First-principles data

At the LDA level, aluminum and molybdenum co-doped tetragonal-phase ZrO2 (P42/nmc), at 12.5% and 6.25% of cation sites, respectively (stress-free, one quasi-random Zr26Al4Mo2O64 cell) (remark: the same calculation in r2SCAN+rVV10 missed its lab check; the monoclinic phase is strongly distorted; the tetragonal cell is distorted, and is tetragonal only on average) shows an energy above the monoclinic phase of -9.9 meV per formula unit.